Compound & System & Method & Closest H(ads)–Ru(surf) contact [Å] \\
\hline
atomic H adsorbed on Ru(0001) precovered with 11.8 O per nm² & 1.02 nm² cell & rev-vdW-DF2 & 1.86 \\